First-principles data

Mn2Ni (Immm), vacancy: Ni | two-component LDA | share of the positron within 2 Å of the missing Ni 75 %